Simulation summary

[RPBE on r2SCAN+rVV10 geometries] a shorted capacitor of polar (Pca21) Hf0.5Zr0.5O2 (111) between Ru(0001) electrodes, 6 cation planes thick, ordered alloy, hcp Ru strained to fit the film, abrupt single-domain model, polarization counted from cubic fluorite, with Al in place of all the outermost cations and 1/2 O removed for each outermost cation at its top interface, polarized away from the top interface (remark: not checked against measurements): normal component of the electric field within the film (negative if directed against the polarisation) = 0.2 MV/cm